At the r2SCAN level, Y3Sc7Pt4 in C2/m shows a net spin moment (with spin-orbit coupling) of 2.70 μB per formula unit. At the r2SCAN+rVV10 shifted to the HSE06 gap level, monoclinic GeSbP in Pm shows a refractive index at long wavelengths of 3.93, an electronic permittivity of 15.4, a refractive index at 589 nm of 4.41, a birefringence at long wavelengths of 0.755, a birefringence at 589 nm of 0.188 and an onset of direct absorption at 1 per μm of 0.67 eV.